First-principles data

## zinc-blende indium phosphide, Cd on the In site, charge state -1
DFT-r2SCAN results
remark: such values missed their lab check, which had only other elements; one k-point can split like atoms by about 0.3 eV
initial-state P 2p binding-energy shift from the perfect crystal (mean over 4 atoms 2.5 Å from the defect's centre): -0.52 eV
initial-state In 3d binding-energy shift from the perfect crystal (mean over 11 atoms 4.2 Å from the defect's centre): -0.30 eV